First-principles data

At the DFT-r2SCAN level, a complex of Lu incorporated on the Hf sublattice and a Cu interstitial defect in baddeleyite-type hafnium oxide (charge 0) (remark: such values missed their lab check, which had only other elements) shows an initial-state Hf 4f binding-energy shift from the perfect crystal (one atom 3.2 Å from the defect's centre) of -0.02 eV and an initial-state Hf 4f binding-energy shift from the perfect crystal (one atom 3.6 Å from the defect's centre) of -0.01 eV.